Computed values

compound, case, theory, remark, nuclear quadrupole coupling constant C_Q of ¹⁷O [MHz]
amorphous Ga-Zn-O with Ga:Zn = 2:1, "O atom (bonded to 2 Ga and 1 Zn at 1.82 to 2.01 Å) (the higher in coupling of 2 such), quenched structure 7, no defects", HSE06 on r²SCAN geometries, such values missed their lab check; a learned potential made the glass, 5.22
amorphous indium gallium zinc oxide with an atomic ratio of In:Ga:Zn = 10:1:1, "O atom (bonded to 3 In at 2.09 to 2.11 Å), quenched structure 5, no defects", HSE06 on r²SCAN geometries, such values missed their lab check; a learned potential made the glass, 5.53